- carbon dangling bond back-bonded to three silicon atoms near the interface of SiO2 on the polar basal faces of 4H-SiC (model #3), 0.8 Å into the 4H-SiC from interface 2, the C face, (000-1), of 4H-SiC against SiO2, total charge 0, reaction: C• + H2 → C-H + H: HISS (remark: one path at one site in one model; the same calculation in HSE06 missed its lab check) energy of the reaction-path starting point relative to the neutral dangling bond and H2 at infinite separation 0.21 eV, transition-state energy, ETS, with the bare neutral dangling bond and H2 in the gas phase as the energy zero 0.89 eV, final-state energy relative to the isolated neutral dangling bond and gas-phase H2 0.23 eV, reaction energy from isolated reactants to isolated products 0.10 eV
- near-interface dangling-bond defect on a Si atom bonded to two other Si atoms and one O, in La-doped HfO2/SiO2 on (001) silicon, 0.4 Å into the Si from interface 4, the lower (001) face of Si against SiO2, total charge 0, reaction: Si• + H2 → Si-H + H: DFT-HSE06 (remark: one path at one site in one model; the released atom ends up bonded, not free; this method missed its lab check) energy of the reaction-path starting point relative to the neutral dangling bond and H2 at infinite separation 0.00 eV, transition-state energy, ETS, with the bare neutral dangling bond and H2 in the gas phase as the energy zero 1.05 eV, final-state energy relative to the isolated neutral dangling bond and gas-phase H2 -0.52 eV, reaction energy from isolated reactants to isolated products 0.88 eV
- near-interface Si dangling bond backed by three O, SiO2 on Si0.5Ge0.5(001) strained to Si, 3.6 Å into the amorphous SiO2 from interface 2, total charge 0, reaction: Si• + H2 → Si-H + H: HISS (remark: one path at one site in one model; the same calculation in HSE06 missed its lab check) energy of the reaction-path starting point relative to the neutral dangling bond and H2 at infinite separation 0.01 eV, transition-state energy, ETS, with the bare neutral dangling bond and H2 in the gas phase as the energy zero 0.48 eV, final-state energy relative to the isolated neutral dangling bond and gas-phase H2 0.24 eV, reaction energy from isolated reactants to isolated products 0.22 eV
- SiO2/Si(110) interface, Si dangling bond (backed by three Si, a centre of the Pb family) near the interface, 0.9 Å into the Si from interface 1, total charge 0, reaction: Si• + H2 → Si-H + H: RPBE (remark: one path at one site in one model; the released atom ends up bonded, not free; the same calculation in HSE06 missed its lab check) energy of the reaction-path starting point relative to the neutral dangling bond and H2 at infinite separation 0.52 eV, transition-state energy, ETS, with the bare neutral dangling bond and H2 in the gas phase as the energy zero 1.61 eV, final-state energy relative to the isolated neutral dangling bond and gas-phase H2 0.64 eV, reaction energy from isolated reactants to isolated products 1.30 eV